amorphous Ga-Zn-O with Ga:Zn = 5:1, Ga atom (with a share of the trapped electrons; neighbours O at 1.86, 1.94, 1.97 and 2.02 Å; nearest metal Ga at 2.60 Å; 1.61 Å from the defect) at an O vacancy (charge 0; the missing O was bonded to 3 Ga; nearest metals Ga at 1.4 Å, Ga at 1.6 Å, Ga at 2.0 Å, Ga at 2.8 Å and Zn at 3.1 Å)
functional: HSE06 ΔSCF on r²SCAN geometries
remark: not checked against measurements; a learned potential made the glass
core-level Ga 2p binding-energy shift (relative to its element's mean in the defect-free film): -0.59 eV

alpha-gallium(III) nitride, complex formed by a zinc dopant on a gallium site and a missing nitrogen atom, charge 0, atom: Ga with 3 N at 1.95 to 1.96 Å, 1.9 Å from the defect
functional: r²SCAN ΔSCF
remark: such values missed their lab check, which had only other elements
core-level Ga 2p binding-energy shift (relative to the perfect crystal): 0.20 eV
initial-state part of the Ga 2p shift (relative to the perfect crystal): 0.57 eV
final-state (screening) part of the Ga 2p shift (relative to the perfect crystal): -0.37 eV

SiO₂/Al₀.₂₅Ga₀.₇₅N system (polar Al₀.₂₅Ga₀.₇₅N orientations), Ga atom (bonded to 3 N at 1.90 to 1.96 Å and 1 F at 1.99 Å; bonded to the added F; 0.9 Å into the Al0.25Ga0.75N from the interface at the metal face (0001) of Al0.25Ga0.75N) at a Ga dangling bond (backed by three N) with added F (charge 0; 0.2 Å into the Al0.25Ga0.75N from the interface at the metal face (0001) of Al0.25Ga0.75N) in a stack
functional: HSE06 ΔSCF
remark: atoms' shifts narrowly missed their lab check; one small model of the interface
core-level Ga 2p binding-energy shift (relative to the same atom without the defect): 1.13 eV

SiO₂/GaN system (polar GaN orientations), Ga atom (bonded to 2 N at 1.91 to 1.94 Å and 1 Ga at 2.47 Å; 2.5 Å from the defect's centre; 1.4 Å into the GaN from the interface at the Ga face (0001) of GaN) at an N vacancy with added F (charge 0; 0.2 Å into the GaN from the interface at the Ga face (0001) of GaN) in a stack
functional: HSE06 ΔSCF
remark: atoms' shifts narrowly missed their lab check; one small model of the interface
core-level Ga 2p binding-energy shift (relative to the same atom without the defect): -0.45 eV

amorphous In-Ga-Zn-O (In:Ga:Zn = 1:4:1), Ga atom (with a share of the trapped electrons; neighbours O at 1.85, 1.91 and 2.02 Å; nearest metal In at 2.67 Å; 1.52 Å from the defect) at an O vacancy (charge 0; the missing O was bonded to 1 In, 1 Ga and 1 Zn; nearest metals Ga at 1.5 Å, In at 1.6 Å, Zn at 2.2 Å, Ga at 3.3 Å and Ga at 3.6 Å)
functional: LAK ΔSCF on r²SCAN geometries
remark: not checked against measurements; a learned potential made the glass
core-level Ga 2p binding-energy shift (relative to its element's mean in the defect-free film): 0.06 eV

amorphous In-Ga-Zn-O (In:Ga:Zn = 2:3:1), Ga atom (neighbours O at 1.82, 1.82, 1.82 and 1.91 Å; nearest metal Zn at 3.04 Å; 2.25 Å from the defect) at an O vacancy (charge +2; the missing O was bonded to 2 In, 1 Ga and 1 Zn; nearest metals In at 2.1 Å, Ga at 2.2 Å, In at 2.3 Å, Zn at 2.6 Å and In at 3.2 Å)
functional: r²SCAN ΔSCF
remark: not checked against measurements; a learned potential made the glass; without the cell's charged background, about 0.2 eV higher per unit of positive charge
core-level Ga 2p binding-energy shift (relative to its element's mean in the defect-free film): 0.12 eV

amorphous In-Ga-Zn-O (In:Ga:Zn = 3:1:1), metal with a share of the trapped electrons at an O vacancy holding one H (charge -1; with two electrons trapped on metals)
functional: r²SCAN ΔSCF
remark: not checked against measurements; a learned potential made the glass; without the cell's charged background, about 0.2 eV higher per unit of positive charge; most sites may ionize in a larger cell; some sites aren't minima in HSE06; some sites include a lasting rearrangement of the glass; most sites are probably less stable than at charge +1
core-level Ga 2p binding-energy shift (relative to its element's mean in the defect-free film, mean over 14 sites where that is Ga): -0.45 eV
core-level Ga 2p binding-energy shift (relative to its element's mean in the defect-free film, lowest of 14 sites where that is Ga): -0.92 eV
core-level Ga 2p binding-energy shift (relative to its element's mean in the defect-free film, highest of 14 sites where that is Ga): 0.11 eV

amorphous Ga-Zn oxide (Ga:Zn = 2:1), Ga atom (neighbours O at 1.82, 1.85, 1.86 and 1.86 Å; nearest metal Ga at 2.94 Å; 3.04 Å from the defect) at interstitial H (charge +1; as a hydroxyl; nearest metals Zn at 2.4 Å, Zn at 2.5 Å, Ga at 2.6 Å, Zn at 2.7 Å and Ga at 3.0 Å)
functional: LAK ΔSCF on r²SCAN geometries
remark: not checked against measurements; a learned potential made the glass; includes a lasting rearrangement of the glass; without the cell's charged background, about 0.2 eV higher per unit of positive charge
core-level Ga 2p binding-energy shift (relative to its element's mean in the defect-free film): -0.24 eV

a-Al₂O₃-coated a-InGaZnO₄, Ga atom (bonded to 4 O at 1.89 to 2.01 Å and 1 S at 2.24 Å; bonded to the added S; 0.7 Å into the amorphous InGaZnO4 from the interface) at an O vacancy with added S (charge 0; 2.6 Å into the amorphous InGaZnO4 from the interface) in a stack
functional: HSE06 ΔSCF
remark: atoms' shifts narrowly missed their lab check; one small model of the interface
core-level Ga 2p binding-energy shift (relative to the same atom without the defect): 0.08 eV

amorphous Al2O3 on amorphous In3GaZn2O8, Ga atom (bonded to 4 O at 1.81 to 1.91 Å; 3.0 Å from the defect's centre; 2.1 Å into the amorphous In3GaZn2O8 from the interface) at an O vacancy (charge +2; 0.6 Å into the amorphous In3GaZn2O8 from the interface) in a stack
functional: PBEsol ΔSCF on HSE06 geometries
remark: atoms' shifts narrowly missed their lab check; one small model of the interface; includes a wider rearrangement of the stack; atoms move off their sites
core-level Ga 2p binding-energy shift (relative to the mean line inside the amorphous In3GaZn2O8 without the defect): 0.42 eV
initial-state part of the Ga 2p shift (relative to the mean line inside the amorphous In3GaZn2O8 without the defect): 0.41 eV
final-state (screening) part of the Ga 2p shift (relative to the mean line inside the amorphous In3GaZn2O8 without the defect): 0.01 eV

amorphous In-Ga-Zn-O (In:Ga:Zn = 1:2:1), Ga atom (neighbours O at 1.84, 1.86, 1.97 and 2.06 Å; H at 1.66 Å; nearest metal In at 3.20 Å; 1.66 Å from the defect) at an O vacancy with one H 3.9 Å away (charge -1; as H on metal; the missing O was bonded to 1 In, 2 Ga and 1 Zn; the metals nearest to the vacant site are Ga at 1.8 Å, In at 2.0 Å, In at 2.2 Å, Zn at 2.5 Å and In at 3.2 Å)
functional: HSE06 ΔSCF on r²SCAN geometries
remark: not checked against measurements; a learned potential made the glass; the structure isn't a minimum in HSE06; metals trap two of the electrons, and in HSE06 such forms are almost never as stable as charge +1; without the cell's charged background, about 0.2 eV higher per unit of positive charge
core-level Ga 2p binding-energy shift (relative to its element's mean in the defect-free film): -0.39 eV

amorphous In-Ga-O with In:Ga = 1:5, Ga atom (neighbours O at 1.81, 1.83, 1.84 and 1.86 Å; nearest metal Ga at 3.01 Å; 2.16 Å from the defect) at interstitial H (charge +1; as a hydroxyl; nearest metals Ga at 2.2 Å, Ga at 2.5 Å, In at 2.6 Å, Ga at 2.8 Å and Ga at 3.0 Å)
functional: r²SCAN ΔSCF
remark: not checked against measurements; a learned potential made the glass; without the cell's charged background, about 0.2 eV higher per unit of positive charge
core-level Ga 2p binding-energy shift (relative to its element's mean in the defect-free film): 0.01 eV

Al₂O₃ film on the Ga-terminated GaAs(001) substrate, Ga atom (bonded to 1 O at 2.26 Å and 2 As at 2.58 to 2.65 Å; 0.0 Å from the defect's centre; 0.2 Å into the GaAs from the interface) at a Ga dangling bond (backed by two As and one O) (charge -1; 0.2 Å into the GaAs from the interface) in a stack
functional: HSE06 ΔSCF
remark: atoms' shifts narrowly missed their lab check; one small model of the interface; includes a wider rearrangement of the stack
core-level Ga 2p binding-energy shift (relative to the same atom without the defect): -0.75 eV

amorphous In-Ga-O with In:Ga = 1:2, Ga atom (with a share of the trapped electrons; neighbours O at 1.87, 1.99, 2.02 and 2.02 Å; nearest metal In at 2.96 Å; 1.79 Å from the defect) at an O vacancy (charge 0; the missing O was bonded to 3 In and 1 Ga; nearest metals Ga at 1.8 Å, In at 2.0 Å, In at 2.0 Å, In at 2.8 Å and In at 3.6 Å)
functional: r²SCAN ΔSCF
remark: not checked against measurements; a learned potential made the glass
core-level Ga 2p binding-energy shift (relative to its element's mean in the defect-free film): -0.03 eV

amorphous form of Ga₂O₃, Ga atom (with a share of the trapped electrons; neighbours O at 1.90, 1.91, 1.93 and 2.21 Å; nearest metal Ga at 2.48 Å; 1.76 Å from the defect) at an O vacancy with one H 2.6 Å away (charge -1; as H on metal; the missing O was bonded to 4 Ga; the metals nearest to the vacant site are Ga at 1.5 Å, Ga at 1.8 Å, Ga at 2.3 Å, Ga at 2.3 Å and Ga at 3.3 Å)
functional: HSE06 ΔSCF on r²SCAN geometries
remark: not checked against measurements; a learned potential made the glass; metals trap two of the electrons; without the cell's charged background, about 0.2 eV higher per unit of positive charge
core-level Ga 2p binding-energy shift (relative to its element's mean in the defect-free film): -0.71 eV

amorphous In-Ga-Zn-O (In:Ga:Zn = 1:3:6), Ga atom (with a share of the trapped electrons; neighbours O at 1.86, 1.87 and 1.96 Å; nearest metal Zn at 2.46 Å; 1.39 Å from the defect) at an O vacancy (charge 0; the missing O was bonded to 1 Ga and 3 Zn; nearest metals Ga at 1.4 Å, Zn at 1.7 Å, Zn at 1.8 Å, Zn at 2.5 Å and Zn at 3.5 Å)
functional: r²SCAN ΔSCF
remark: not checked against measurements; a learned potential made the glass
core-level Ga 2p binding-energy shift (relative to its element's mean in the defect-free film): -0.76 eV

amorphous Ga-Zn-O with Ga:Zn = 1:5, Ga atom (with a share of the trapped electrons; neighbours O at 1.84, 1.86 and 1.95 Å; nearest metal Ga at 2.41 Å; 2.73 Å from the defect) at interstitial H (charge -1; as a hydroxyl; nearest metals Ga at 2.3 Å, Zn at 2.6 Å, Zn at 2.7 Å, Ga at 2.7 Å and Ga at 3.4 Å)
functional: r²SCAN ΔSCF
remark: not checked against measurements; a learned potential made the glass; metals trap two of the electrons, and in HSE06 such forms are almost never as stable as charge +1; without the cell's charged background, about 0.2 eV higher per unit of positive charge
core-level Ga 2p binding-energy shift (relative to its element's mean in the defect-free film): -0.65 eV

alpha-aluminium oxide [R3̄c, #167], complex formed by a gallium dopant on an aluminum site and an yttrium dopant on an aluminum site, charge -2, atom: Ga with 6 O at 2.00 to 2.57 Å, part of the defect
functional: r²SCAN ΔSCF
remark: such values missed their lab check, which had only other elements
core-level Ga 2p binding-energy shift (relative to Ga on Al's site at charge 0): -2.94 eV
initial-state part of the Ga 2p shift (relative to Ga on Al's site at charge 0): -2.40 eV
final-state (screening) part of the Ga 2p shift (relative to Ga on Al's site at charge 0): -0.54 eV

pseudomorphic Al0.25Ga0.75N on GaN(0001), Ga atom (bonded to 3 N at 1.86 to 1.87 Å; 2.4 Å from the defect's centre; 0.8 Å into the GaN from the interface at the Ga face (0001) of GaN) at an N vacancy (charge +3; 1.6 Å into the GaN from the interface at the Ga face (0001) of GaN) in a stack
functional: r²SCAN ΔSCF on HSE06 geometries
remark: atoms' shifts narrowly missed their lab check; one small model of the interface; the alloy is an ordered stand-in; a final state kept from drawing electrons into an empty level
core-level Ga 2p binding-energy shift (relative to the same atom without the defect): 1.79 eV

amorphous In-Ga-Zn-O (In:Ga:Zn = 1:3:2), Ga atom (with a share of the trapped electrons; neighbours O at 1.88, 1.88 and 1.90 Å; nearest metal Zn at 2.49 Å; 1.61 Å from the defect) at an O vacancy with one H 3.6 Å away (charge -1; as H on metal; the missing O was bonded to 1 Ga and 3 Zn; the metals nearest to the vacant site are Zn at 1.2 Å, Ga at 1.6 Å, Zn at 2.4 Å, Ga at 3.0 Å and Ga at 3.5 Å)
functional: HSE06 ΔSCF on r²SCAN geometries
remark: not checked against measurements; a learned potential made the glass; metals trap two of the electrons, and in HSE06 such forms are almost never as stable as charge +1; without the cell's charged background, about 0.2 eV higher per unit of positive charge
core-level Ga 2p binding-energy shift (relative to its element's mean in the defect-free film): -0.68 eV

amorphous In-Ga-O with In:Ga = 2:1, Ga atom (neighbours O at 1.87, 1.91, 1.92, 1.92 and 2.17 Å; nearest metal Ga at 2.94 Å; 3.84 Å from the defect) at interstitial H (charge +1; as a hydroxyl; nearest metals In at 2.3 Å, In at 2.6 Å, In at 2.7 Å, In at 2.7 Å and Ga at 3.0 Å)
functional: LAK ΔSCF on r²SCAN geometries
remark: not checked against measurements; a learned potential made the glass; without the cell's charged background, about 0.2 eV higher per unit of positive charge
core-level Ga 2p binding-energy shift (relative to its element's mean in the defect-free film): 0.07 eV

amorphous Ga-Zn oxide (Ga:Zn = 1:1), Ga atom (with a share of the trapped electrons; neighbours O at 1.83, 1.90 and 1.91 Å; nearest metal Ga at 2.43 Å; 1.72 Å from the defect) at an O vacancy (charge 0; the missing O was bonded to 2 Ga and 1 Zn; nearest metals Ga at 1.2 Å, Ga at 1.7 Å, Zn at 2.7 Å, Ga at 3.1 Å and Zn at 3.3 Å)
functional: HSE06 ΔSCF on r²SCAN geometries
remark: not checked against measurements; a learned potential made the glass
core-level Ga 2p binding-energy shift (relative to its element's mean in the defect-free film): -0.36 eV

2H-aluminum nitride, complex formed by a carbon dopant on a nitrogen site and a gallium dopant on an aluminum site, charge -1, atom: Ga with 1 C at 1.92 Å and 3 N at 1.98 to 1.99 Å, part of the defect
functional: r²SCAN ΔSCF
remark: such values missed their lab check, which had only other elements
core-level Ga 2p binding-energy shift (relative to Ga on Al's site at charge 0): -1.14 eV
initial-state part of the Ga 2p shift (relative to Ga on Al's site at charge 0): -0.99 eV
final-state (screening) part of the Ga 2p shift (relative to Ga on Al's site at charge 0): -0.15 eV

amorphous In-Ga-Zn oxide (In:Ga:Zn = 5:1:6), Ga atom (neighbours O at 1.82, 1.87 and 1.92 Å; H at 1.62 Å; nearest metal In at 2.96 Å; 1.62 Å from the defect) at an O vacancy holding one H (charge +1; as H on metal; the missing O was bonded to 3 In and 1 Ga; nearest metals Ga at 1.7 Å, In at 2.4 Å, In at 2.4 Å, In at 2.8 Å and Zn at 3.5 Å)
functional: r²SCAN ΔSCF
remark: not checked against measurements; a learned potential made the glass; without the cell's charged background, about 0.2 eV higher per unit of positive charge
core-level Ga 2p binding-energy shift (relative to its element's mean in the defect-free film): -0.08 eV

Al₀.₂₅Ga₀.₇₅N(0001)–Al₂O₃ interface structure, Ga atom (bonded to 1 O at 1.93 Å and 3 N at 1.94 to 1.95 Å; bonded to the added O; 1.6 Å into the Al0.25Ga0.75N from the interface at the N face (000-1) of Al0.25Ga0.75N) at an N dangling bond (backed by three Ga) with O in place of the N (charge 0; 1.2 Å into the Al0.25Ga0.75N from the interface at the N face (000-1) of Al0.25Ga0.75N) in a stack
functional: PBEsol ΔSCF on HSE06 geometries
remark: atoms' shifts narrowly missed their lab check; one small model of the interface; the glass has partly ordered
core-level Ga 2p binding-energy shift (relative to the mean line inside the Al0.25Ga0.75N without the defect): 0.33 eV
initial-state part of the Ga 2p shift (relative to the mean line inside the Al0.25Ga0.75N without the defect): 0.15 eV
final-state (screening) part of the Ga 2p shift (relative to the mean line inside the Al0.25Ga0.75N without the defect): 0.18 eV

cubic gallium(III) arsenide, complex formed by a beryllium dopant on a gallium site and a nitrogen dopant on an arsenic site, charge -1, atom: Ga with 1 N at 2.06 Å and 3 As at 2.51 to 2.53 Å, 2.1 Å from the defect
functional: r²SCAN ΔSCF
remark: such values missed their lab check, which had only other elements; one k-point can split like atoms by about 0.3 eV
core-level Ga 2p binding-energy shift (relative to the perfect crystal): 0.08 eV
initial-state part of the Ga 2p shift (relative to the perfect crystal): -0.06 eV
final-state (screening) part of the Ga 2p shift (relative to the perfect crystal): 0.14 eV

amorphous HfO2 on amorphous InGaZn4O7, Ga atom (bonded to 3 O at 1.92 to 1.99 Å and 1 Hf at 3.13 Å; 1.5 Å from the defect's centre; 0.5 Å into the amorphous InGaZn4O7 from the interface) at an O vacancy (charge 0; 0.6 Å into the amorphous InGaZn4O7 from the interface) in a stack
functional: PBEsol ΔSCF on HSE06 geometries
remark: atoms' shifts narrowly missed their lab check; one small model of the interface
core-level Ga 2p binding-energy shift (relative to the mean line inside the amorphous InGaZn4O7 without the defect): -0.83 eV
initial-state part of the Ga 2p shift (relative to the mean line inside the amorphous InGaZn4O7 without the defect): -0.14 eV
final-state (screening) part of the Ga 2p shift (relative to the mean line inside the amorphous InGaZn4O7 without the defect): -0.69 eV

amorphous In-Ga-O with In:Ga = 3:1, Ga atom (neighbours O at 1.84, 1.89, 1.96 and 2.04 Å; H at 1.69 Å; nearest metal In at 3.15 Å; 1.69 Å from the defect) at interstitial H (charge -1; as H on metal; nearest metals Ga at 1.7 Å, In at 2.0 Å, Ga at 2.6 Å, In at 3.6 Å and Ga at 3.7 Å)
functional: LAK ΔSCF on r²SCAN geometries
remark: not checked against measurements; a learned potential made the glass; usually not the lowest form at this charge; without the cell's charged background, about 0.2 eV higher per unit of positive charge
core-level Ga 2p binding-energy shift (relative to its element's mean in the defect-free film): -0.38 eV

amorphous InGaZnO₄ with a low mass density of 5.53 g cm⁻³, metal atom (of those within 4 Å) whose 1s level changes most at interstitial H (charge +1)
functional: LAK ΔSCF on r²SCAN geometries
remark: not checked against measurements; a learned potential made the glass; without the cell's charged background, about 0.2 eV higher per unit of positive charge; some sites include a lasting rearrangement of the glass
core-level Ga 2p binding-energy shift (relative to its element's mean in the defect-free film, mean over 12 sites where that is Ga): 0.25 eV
core-level Ga 2p binding-energy shift (relative to its element's mean in the defect-free film, lowest of 12 sites where that is Ga): -0.10 eV
core-level Ga 2p binding-energy shift (relative to its element's mean in the defect-free film, highest of 12 sites where that is Ga): 0.72 eV
core-level Ga 2p binding-energy shift (relative to its element's mean in the defect-free film, mean over the 9 sites where it's bonded to 4 O): 0.30 eV
core-level Ga 2p binding-energy shift (relative to its element's mean in the defect-free film, mean over the 3 sites where it's bonded to 5 O): 0.11 eV
core-level In 3d binding-energy shift (relative to its element's mean in the defect-free film, mean over 12 sites where that is In): 0.25 eV

zinc-blende gallium(III) phosphide [F4̄3m, #216], complex formed by an oxygen dopant on a phosphorus site and an oxygen dopant on a phosphorus site, charge -2, atom: Ga with 2 O at 1.97 to 1.99 Å and 2 P at 2.40 to 2.43 Å, 2.0 Å from the defect
functional: PBEsol ΔSCF on r²SCAN geometries
remark: such values missed their lab check, which had only other elements; one k-point can split like atoms by about 0.3 eV; it probably gave Ga-O's shift in GaAs the wrong sign
core-level Ga 2p binding-energy shift (relative to the perfect crystal): -0.40 eV

amorphous Ga-Zn-O with Ga:Zn = 1:2, Ga atom (neighbours O at 1.81, 1.84, 1.89 and 1.96 Å; nearest metal Zn at 2.78 Å; 2.93 Å from the defect) at interstitial H (charge +1; as a hydroxyl; nearest metals Ga at 2.4 Å, Zn at 2.5 Å, Zn at 2.6 Å, Zn at 2.8 Å and Ga at 2.9 Å)
functional: r²SCAN ΔSCF
remark: not checked against measurements; a learned potential made the glass; includes a lasting rearrangement of the glass; without the cell's charged background, about 0.2 eV higher per unit of positive charge
core-level Ga 2p binding-energy shift (relative to its element's mean in the defect-free film): 0.50 eV

amorphous In-Ga-Zn-O (In:Ga:Zn = 3:2:1), Ga atom (neighbours O at 1.82, 1.93, 2.00 and 2.15 Å; H at 1.62 Å; nearest metal In at 2.92 Å; 1.62 Å from the defect) at an O vacancy holding one H (charge +1; as H on metal; the missing O was bonded to 2 In, 1 Ga and 1 Zn; nearest metals Ga at 1.8 Å, Zn at 2.1 Å, In at 2.2 Å, In at 2.5 Å and In at 3.4 Å)
functional: HSE06 ΔSCF on r²SCAN geometries
remark: not checked against measurements; a learned potential made the glass; without the cell's charged background, about 0.2 eV higher per unit of positive charge
core-level Ga 2p binding-energy shift (relative to its element's mean in the defect-free film): 0.07 eV